compound, case, theory, remark, result
"amorphous SiO2 of ordinary density, built by bond switching", "reaction Si-O + HBr → Si-Br + H-O of one molecule with one Si-O bond, at one 1.63 Å bond picked for a low product, with the attacked Si bonded to 4 O, and the leaving O to 2 Si at an angle of 133° to the bond", transition-state theory on r2SCAN+rVV10, "not checked against measurements; the glass is a bond-switching model; may be several orders of magnitude too high; rough, as the saddle's unstable mode wasn't resolved; no tunnelling or back reaction", "lg k at 25 °C (rate constant k in s⁻¹, reactant molecule already beside the bond) -7.4; reaction rate per bond at 25 °C in equilibrium with a gas reservoir at 1 bar (log10 of the value in s⁻¹) -7.5"
cluster of 6 molybdenum atoms on hydroxylated monoclinic HfO2(-111) with terminal and bridging OH densities of 2.3 and 2.3 per nm², "most stable structure located, not reacted with the substrate", r2SCAN+rVV10, this method missed its lab check; the intact adatom is only metastable; rests on an intact structure that is metastable against reacting with the surface, E_b/n relative to isolated adatoms (positive = attractive) 2.23 eV; dissociation energy for loss of one atom as an isolated adatom 3.05 eV